Simulation summary

KMg2Zn2P3 [R-3m]
functional: PBEsol
mean atomic volume: 21.1 A^3/atom

Hg2SCN [P-1]
functional: r2SCAN+D4
ρ: 7.01 g cm⁻³
decomposition energy ΔE_d (compound minus competing phases): 326 meV/atom

CaPb4(PO4)3(OH) [P63]
functional: r²SCAN
ρ: 6.38 g cm⁻³
decomposition energy ΔE_d (compound minus competing phases): -4 meV/atom
cohesive energy: 5.04 eV/atom

PbCl6 [P4/mmm]
functional: r2SCAN+rVV10
net magnetization: 0.00 Bohr magnetons per atom

KNaMgGeO4 [I-4]
functional: PBEsol
ρ: 3.30 g cm⁻³

HfZrNi [Fmmm]
functional: r2SCAN, from the optical spectrum
Drude plasma energy ħω_p: 2.68 eV

Sr2ScTaO6 [P21/c]
functional: r²SCAN
ε_s: 33.0

CaAgHg [P-62m]
functional: PET-OMAD, quasi-harmonic to first order (on a structure that the potential relaxed and DFT didn't)
average Grüneisen parameter at 300 K from a machine-learning potential: 1.79

Y2Mo3Sn4 [Immm]
functional: r²SCAN
mean atomic volume: 22.8 A^3/atom

LiReO4·H2O [P-1]
functional: r²SCAN
ρ: 4.24 g cm⁻³
decomposition energy ΔE_d (compound minus competing phases): 15 meV/atom
cohesive energy: 4.78 eV/atom

LiHg2Tl [Fm-3m]
functional: r²SCAN
ρ: 10.69 g cm⁻³
decomposition energy ΔE_d (compound minus competing phases): 55 meV/atom
cohesive energy: 1.30 eV/atom
N(E_F): 0.32 per eV per atom

Na2TeO3 [Cm]
functional: r2SCAN, of the electrons alone, at long wavelengths
RI: 1.789
double refraction: 0.162

RbCaRhH6 [R3m]
functional: r²SCAN
ρ: 2.93 g cm⁻³
decomposition energy ΔE_d (compound minus competing phases): 20 meV/atom
cohesive energy: 2.97 eV/atom

SrNi2Ge [P63/mmc]
functional: r2SCAN+rVV10
maximum plasma frequency over all directions: 6.38 eV
range of the plasma energy ħω_p over all directions (highest minus lowest): 4.80 eV

La3P2I [P-3m1]
functional: r²SCAN
electrical resistivity due to phonon scattering at 300 K in the direction of highest conductivity, calculated with r²SCAN: 32.16 uOhm cm
r2SCAN electrical resistivity anisotropy ratio (max/min): 8.83
r2SCAN electron-phonon resistivity at 77 K in the Ziman approximation: 8.16 uOhm cm
phonon-limited temperature coefficient of resistivity α (r2SCAN, 300 K): 0.36 % per K
Drude momentum relaxation time at T = 300 K calculated with r²SCAN: 14.7 fs
plasma energy ħω_p (r2SCAN): 2.70 eV

RbBeF3 [Pm-3m]
functional: HSE06
computed E_g: 9.49 eV

LaCdGa [P63mc]
functional: PBEsol
ρ: 7.26 g cm⁻³
N(E_F): 0.11 per eV per atom

Cu3Au-type PaIr3
functional: PBEsol, quasi-harmonic to first order
orientationally averaged linear TEC α at T = 300 K (GGA-PBEsol): 6.3 ×10⁻⁶ K⁻¹
average α_L (PBEsol, 300–1000 K): 6.5 ×10⁻⁶ K⁻¹
GGA-PBEsol mean Grüneisen coefficient at 300 K: 2.15

LiBiCl4 [P-1]
functional: r2SCAN+rVV10
lowest optical phonon frequency at Γ: 43 cm^-1
top of the phonon spectrum at Γ with the LO–TO correction applied: 306 cm^-1
average frequency of the IR-active modes: 96 cm^-1

KMgScTe3 [Cmcm]
functional: r²SCAN
mean atomic volume: 32.9 A^3/atom

SrCdSn [Pnma]
functional: r²SCAN
mean atomic volume: 29.2 A^3/atom

LiAuF2 [R-3m]
functional: r²SCAN
decomposition energy ΔE_d (compound minus competing phases): 22 meV/atom

BaAgCuS2 [I-4m2]
functional: r²SCAN
net magnetization: 0.00 Bohr magnetons per atom

SbAsO4 [P21/m]
functional: r2SCAN, of the electrons alone, at long wavelengths
double refraction: 0.254
RI: 1.979

LiCa2Pt2 [Immm]
functional: PBEsol
resistivity of a square wire of width 8 nm at 300 K: 12.0 uOhm cm

CaTiO3 [R3c]
functional: r2SCAN, for one domain at 0 K
magnitude of the longitudinal piezoelectric coefficient d_33 along c: 30.8 pC/N

TlCa2SbTe4 [P21/m]
functional: r2SCAN+rVV10
computed E_g: 0.78 eV

Pt2OsS6 [C2/m]
functional: r²SCAN
ρ: 8.11 g cm⁻³
decomposition energy ΔE_d (compound minus competing phases): 151 meV/atom
cohesive energy: 4.45 eV/atom
N(E_F): 0.46 per eV per atom

β-cristobalite SiO2 [I-42d]
functional: DD-r2SCANH
difference between the lowest direct and fundamental band gaps (E_dir − E_g) in DD-r2SCANH: 0.00 eV

CuZnSn3P5 [C2]
functional: a learned potential, on a structure that the potential relaxed and DFT didn't
equilibrium volume V_0 from ML force field relaxation only (no DFT relaxation): 22.32 A^3/atom
energy of formation ΔE_f from a machine-learned interatomic potential at the geometry optimized with that potential rather than DFT: -0.153 eV/atom
MLIP energy above competing phases (MLIP-relaxed structure, no DFT relaxation): 12 meV/atom

Pb2TiGeO6 [I4mm], temperature: 300, bands: hse06, carriers: holes, doping: 19
functional: r2SCAN's bands fitted to HSE06's (with spin-orbit coupling)
E_g used (HSE06+SOC): 3.23 eV

Zn19Si9O36(SO4) [P1]
functional: r²SCAN
formation energy from the elements: -2.15 eV/atom